Formula  Symmetry  System  Theory  Remark  Result
Ti₂CN  I4₁/amd  Pd atom occupying a N lattice site (PdN), an ordered alloy  PBEsol on r2SCAN geometries  not checked against measurements  solution energy of Pd relative to bulk Pd and N₂ 6.56 eV
non-crystalline GeSe₂  -  one Kr atom, at one cell's bottleneck, in a ring of 10 Ge and 10 Se atoms, centred 2.55 Å from the nearest atom of the undisturbed glass, closest contact Kr to Se 3.10 Å  r2SCAN on r2SCAN+rVV10 geometries  not checked against measurements; a learned potential made the glass  permeation activation energy E_P (maximum along the most favorable pathway through the glass, measured from the free gas) 0.93 eV; E_TS − E_min for diffusion (TS: highest point of the easiest path through the glass, min: lowest-energy site) 0.86 eV
amorphous gallium-zinc oxide (1:5 Ga:Zn)  -  Zn atom (bonded to 4 O; 2.46 Å from the defect) at interstitial H (charge +1; as a hydroxyl; nearest metals Zn at 2.5 Å, Zn at 2.5 Å, Ga at 2.7 Å, Zn at 2.9 Å and Zn at 3.3 Å)  HSE06 on r2SCAN geometries  such values missed their lab check; a learned potential made the glass  QCC C_Q for Zn-67 -14.7 MHz
Si-H scission by HF (aq., SiH(SiH₃)₂-H cluster for Si)  -  1 further explicit water, etchant at 1 mol/L, direct path with no adduct  ωB97M-V/SMD//B3LYP-D4  this method missed its lab check  Gibbs free energy of activation ΔG‡ at 25 °C for the greatest climb from the reactants or any previously reached minimum 146.5 kJ mol⁻¹; decadic logarithm of the Eyring–Polanyi rate per bond in s⁻¹ at 25 °C with etchant at 1 mol dm⁻³ -12.9; base-10 logarithm of the second-order rate constant per bond in L/(mol·s) from the Eyring equation at 25 °C and infinite dilution -12.9
gaseous CH2I2  -  name: diiodomethane  ωB97M-V//ωB97X-D3(BJ)  -  contribution of iodine 5p atomic orbitals to the molecular orbital holding the excess electron in the dissociated anion 99 %; √⟨r²⟩ for the orbital holding the added electron in the fragmented anion 1.6 Å
Ga dangling bond with two As and one O back-bond near the Al₂O₃/cation-terminated In₀.₅Ga₀.₅As(001) interface  -  0.5 Å into the In0.5Ga0.5As from interface 1, the upper cation-terminated (001) face of In0.5Ga0.5As against Al2O3, total charge 0, reaction: among the atoms of Ga-H + HCl, a step that breaks Cl-H and forms In-Cl, Al-O and H-H  HISS  one path at one site in one model; a more direct path may be much lower; the H2 is bound to the site; an end point may not be fully relaxed; not checked against measurements  transition-state energy relative to the isolated neutral passivated site and gas-phase HCl 0.39 eV
amorphous gallium-zinc oxide (1:2 Ga:Zn)  -  Zn atom (bonded to 4 O; 3.68 Å from the defect) at an O vacancy (charge +2; the missing O was bonded to 1 Ga and 3 Zn; nearest metals Ga at 2.1 Å, Zn at 2.3 Å, Zn at 2.4 Å, Zn at 2.5 Å and Zn at 3.2 Å)  DFT-r2SCAN  not checked against measurements; a learned potential made the glass; without the cell's charged background, about 0.2 eV higher per unit of positive charge; with the core hole its sign may differ  initial-state Zn 1s core-level binding energy shift relative to the Zn average in the defect-free film 0.65 eV; initial-state chemical shift of the Zn 1s XPS binding energy from the same atom's defect-free value 0.56 eV
HfO2  Pca21  C on O's site next to F on O's site, charge +2, spin 1/2, on the O site with 3 Hf at a mean 2.10 Å and the O site with 3 Hf at a mean 2.10 Å, about C1 symmetry, nucleus: O with 3 Hf at 2.04 to 2.12 Å, 2.71 Å from the atom with the most spin  PBEsol on HSE06 geometries  the electron may be partly the host's own  ¹⁷O Fermi contact term -5.32 MHz; uniaxial hyperfine constant b of the oxygen-17 nucleus (A∥ = a + 2b) -3.21 MHz; ¹⁷O NQCC 1.61 MHz; Voronoi spin population of the atom 0.024 electrons
first transition state in the aqueous cleavage of the Si-O bond of Si(CH3)(OH)2-OH (a cluster model of a low-k organosilicate) by acid hydrolysis with H3O⁺  -  3 further explicit waters, etchant at 1 mol/L, associative path; at this point: Si-O forms and H transfer  B3LYP-D4/C-PCM  -  d(Si–O) for the bond to the leaving group 1.773 Å; imaginary frequency (absolute value) 277 cm⁻¹; internuclear distance of the nascent Si–O bond 2.273 Å; bond angle between the attacking and departing groups 175 degrees
clean Si-Co-Si trilayer-terminated CoSi₂(111)  -  P atom (bonded to 3 Cl, and to Co of the surface) of intact adsorbed PCl3, coverage 0.91 per nm²  PBEsol ΔSCF on r2SCAN+rVV10 geometries  not checked against measurements; at best metastable, as a reacted form is lower  E_B(P 2p3/2) + Φ(adsorbate-free surface) − E_B(P 2p3/2 of P bonded to 3 Cl in gas-phase PCl₃) -2.37 eV
gas-phase dissociative electron attachment e⁻ + InMe2Ph → InMePh + CH3⁻  -  -  CCSD(T)//ωB97X-D3(BJ)  not checked against measurements  thermodynamic threshold (T = 0 K) 2.70 eV
zirconium nitride (ZrN)  Fm3̄m  In impurity, rich limits set by the pure elements or spontaneous vacancies, ignoring other compounds  DFT-r2SCAN  this method missed its lab check  equilibrium activation energy Q for diffusion via N vacancies in the Zr-rich limit, measured from its lowest-energy site 5.26 eV; equilibrium activation energy for diffusion by the N vacancy mechanism, relative to its most stable site (N-rich limit) 11.91 eV
dimolybdenum carbide (Mo₂C)  Pbcn  Ga atom occupying a C lattice site (GaC)  DFT-r2SCAN  not checked against measurements  solution energy of Ga relative to bulk Ga and diamond 4.50 eV
MgF₂ (110)  -  ligand transfer F* + SiBr4 → Br* + SiFBr3, which hands Br to a top Mg atom (originally bonded to 5 F), 1.58 nm² cell  RPBE//r2SCAN+rVV10  r2SCAN+rVV10 missed its lab check on barriers  reaction barrier with respect to the adsorbed reactant 0.80 eV; transition-state energy relative to the separated reactants 1.05 eV; reverse barrier height referenced to the adsorbed products 0.23 eV
yttrium-doped In₂O₃ (Ia-3) containing 4.8×10²⁰ cm⁻³ of substitutional Y_In (1.56% of that sublattice)  -  periodic array of neutral dopants, site beside 6 O, at the undoped r2SCAN lattice, site symmetry 2, no spin-orbit coupling  LAK on r2SCAN geometries  not checked against measurements  calculated intrinsic band gap of the host material 1.917 eV
amorphous In₂O₃ (a-In₂O₃)  -  In atom (bonded to 6 O at 2.09 to 2.36 Å) (the higher in coupling of 2 such), defect-free, quenched sample 5  HSE06 on r2SCAN geometries  such values missed their lab check, which had only other elements; a learned potential made the glass  C_Q(¹¹⁵In) 191 MHz
diffusion of the pair of substitutional S and a vacancy on Sc sites in bulk Al3Sc  -  -  DFT-PBEsol  the same calculation in r2SCAN missed its lab check; a path might leave an antisite behind  migration energy barrier 2.90 eV
the aqueous cleavage of the Si-Br bond of Si(SiH3)3-Br (a cluster model of silicon after a halogen's etch) by F⁻  -  3 further explicit waters, etchant at 1 mol/L, associative path  DLPNO-CCSD(T)/CBS//B3LYP-D4 plus ωB97M-V/SMD solvation  this method missed its lab check; the change with temperature is unreliable; rough, as its top isn't a saddle  decadic logarithm of the Eyring–Polanyi rate per bond in s⁻¹ at 80 °C with etchant at 1 mol dm⁻³ 5.3
O vacancy with added 2 H near the interface of SiO2 on Si(001) (model 3)  -  0.3 Å into the Si from interface 1  DFT-HSE06  one site in one model  total spin magnetisation in charge state +2 0.00 μ_B
amorphous In-Ga-Zn oxide (In:Ga:Zn = 4:1:1)  -  O atom (bonded to 3 In and 1 Ga; 2.39 Å from the defect) at interstitial H (charge -1; as a hydroxyl; nearest metals In at 2.6 Å, In at 2.7 Å, In at 2.8 Å, Zn at 3.2 Å and In at 3.2 Å)  DFT-r2SCAN  not checked against measurements; a learned potential made the glass; it may ionize in a larger cell; metals trap two of the electrons, and in HSE06 such forms are almost never as stable as charge +1; without the cell's charged background, about 0.2 eV higher per unit of positive charge; with the core hole its sign may differ  initial-state O 1s core-level binding energy shift relative to the O average in the defect-free film 0.00 eV; initial-state chemical shift of the O 1s XPS binding energy from the same atom's defect-free value -0.18 eV
amorphous indium-gallium oxide (1:5 In:Ga)  -  O atom (bonded to 3 Ga; 3.70 Å from the defect) at interstitial H (charge -1; as a hydroxyl; nearest metals Ga at 2.3 Å, Ga at 2.5 Å, Ga at 2.6 Å, Ga at 2.7 Å and Ga at 2.7 Å)  LAK on r2SCAN geometries  such values missed their lab check; a learned potential made the glass; metals trap two of the electrons, and in HSE06 such forms are almost never as stable as charge +1; includes a lasting rearrangement of the glass  oxygen-17 quadrupolar coupling C_Q 6.09 MHz
interstitial O in amorphous InGaZnO4 (cooled at 270 K/ps)  -  at a site where it rests at charge 0 as a peroxide ion, with O bonded to Ga at 2.05 Å, and O bonded to Zn at 1.98 Å, In at 2.28 Å, In at 2.29 Å  HISS  a learned potential made the glass; not checked against measurements, and a related check on crystals missed; a single hole may be bound too weakly; one site in one model; includes a lasting rearrangement of the glass; a lower form of another sort isn't counted  effective correlation energy U_eff -0.50 eV
alpha-quartz germanium dioxide  -  Al–Hf complex (AlGe–HfGe), charge 0, spin 1/2, about C1 symmetry, nucleus: Ge with 4 O at 1.73 to 1.75 Å, 3.62 Å from the atom with the most spin  DFT-HSE06  HSE06, which gave the structure, may spread the hole too far; the isotropic part lacks core polarization  isotropic ⁷³Ge hyperfine constant 7.23 MHz; anisotropic ⁷³Ge hyperfine coupling constant b (A∥ = a + 2b) -0.11 MHz
Si(111), with one OH on each top Si atom  -  band of the Hf-Cl stretch of Cl bonded to Hf (mixed with the motion of the slab's own bonds; 2 modes per cell) at the reacting site after the step O-H* + HfCl4 → O-HfCl3* + HCl, 1.2 nm² cell  DFT-PBEsol  not checked against measurements; an idealized termination; the product may have lower forms; less sure, as it couples to atoms that were held; rough, from few k-points  infrared band strength per cell, summed over the two in-plane axes 150 km/mol